Simulation summary

monoclinic hafnium(IV) oxide, pair made of tungsten replacing hafnium and strontium replacing hafnium (W_Hf–Sr_Hf), charge -1, spin 1/2, about C1 symmetry, nucleus: Hf with 7 O at 2.03 to 2.24 Å, 3.55 Å from the atom with the most spin by PBEsol on HSE06 geometries (remark: hardly checked against measurements for such a metal; the isotropic part lacks core polarization) -> isotropic hyperfine coupling constant of ¹⁷⁷Hf 6.35 MHz, axial part (A∥ − A_iso)/2 of the ¹⁷⁷Hf hyperfine tensor 0.43 MHz